DFT-r2SCAN predicts that Sn_Al in tetragonal Ru2Al3 [I4/mmm, No. 139] (lowest-energy inequivalent site, rich limits bounded by the elemental phases or spontaneous vacancy formation, competing compounds not considered) (remark: not checked against measurements) has a solution energy (Ru-rich, Sn from bulk Sn) of -0.11 eV and a solution energy (Al-rich, Sn from bulk Sn) of 1.16 eV.